Task: estimate the r2SCAN+rVV10 result for a free-standing (-111) slab of monoclinic (P21/c) Hf0.5Zr0.5O2 with 5 cation layers (Hf and Zr in alternate planes, at -3% biaxial strain, bare) (remark: this method missed its lab check).
Answer: relative change in interlayer spacing from the bulk value for cation layers 1 and 2 (layer 1 at the face with the higher vacuum level) 1.5 %, relative change in interlayer spacing from the bulk value for cation layers 2 and 3 (layer 1 at the face with the higher vacuum level) 1.6 %, relative change in interlayer spacing from the bulk value for cation layers 3 and 4 (layer 1 at the face with the higher vacuum level) 1.7 % and relative change in interlayer spacing from the bulk value for cation layers 4 and 5 (layer 1 at the face with the higher vacuum level) 1.5 %